Calculated properties

[optB88-vdW//rev-vdW-DF2] adsorbed CH₃O on the (100) surface of rhodium, lateral cell area: 1.16 nm²: ΔEf per adsorbate at θ = 0.9 nm⁻² (ref. CH₄(g), H₂O(g), H₂(g)) = 0.57 eV, ΔEf per adsorbate at θ = 2.6 nm⁻² (ref. CH₄(g), H₂O(g), H₂(g)) = 0.58 eV, ΔEf per adsorbate at θ = 4.3 nm⁻² (ref. CH₄(g), H₂O(g), H₂(g)) = 0.59 eV, ΔEf per adsorbate at θ = 6.0 nm⁻² (ref. CH₄(g), H₂O(g), H₂(g)) = 0.59 eV, ΔEf per adsorbate at θ = 6.9 nm⁻² (ref. CH₄(g), H₂O(g), H₂(g)) = 0.59 eV, ΔEf per adsorbate at θ = 7.7 nm⁻² (ref. CH₄(g), H₂O(g), H₂(g)) = 0.69 eV